DFT results

[r²SCAN] hexagonal TaMoN₂ (P6̄m2): formation energy = -0.77 eV/atom
[r²SCAN] triclinic AuCuSn₃ (P1̄) (remark: doubtful: it includes the strain energy of another functional's geometry): formation energy = 0.06 eV/atom